DFT results

crystal; symmetry; theory; result; observed
Li2ZnF4; C2/m; r2SCAN+rVV10; "mass density 3.29 g cm⁻³; E_hull (compound itself excluded from the hull) 41 meV per atom; cohesive energy 4.11 eV/atom"; -
AgVO3; R-3; DFT-r2SCAN; "mass density 5.79 g cm⁻³; cohesive energy 5.04 eV/atom"; AgVO3 (orthorhombic): density = 5200 kg/m³
LuSiB3O8; P2_1/c; DFT-r2SCAN; "mass density 4.98 g cm⁻³; E_hull (compound itself excluded from the hull) 27 meV per atom; cohesive energy 6.82 eV/atom"; -
AlO(OH)·H2O; P2_1; r2SCAN+D4; "mass density 2.44 g cm⁻³; E_hull (compound itself excluded from the hull) 30 meV per atom"; Al(OH)3 (gibbsite, P21/c): density = 2.421 g/cm³ (X-ray density)
PtPd2TbSi; P4mm; DFT-r2SCAN; "mass density 11.16 g cm⁻³; E_hull (compound itself excluded from the hull) 19 meV per atom; density of states at the Fermi level 0.56 per eV per atom"; -
ThCr2Si2-type BaPd2As2; I4/mmm; r2SCAN+rVV10; "mass density 7.94 g cm⁻³; E_hull (compound itself excluded from the hull) 25 meV per atom; cohesive energy 4.29 eV/atom; density of states at the Fermi level 0.42 per eV per atom"; -
tetragonal antiperovskite lithium hydroxide chloride; -; vdW-DF-cx; "mass density 1.91 g cm⁻³; E_hull (compound itself excluded from the hull) 7 meV per atom"; -
PdYb; P2_13; r2SCAN+rVV10; "mass density 11.09 g cm⁻³; E_hull (compound itself excluded from the hull) 138 meV per atom; cohesive energy 4.04 eV/atom; density of states at the Fermi level 1.93 per eV per atom"; -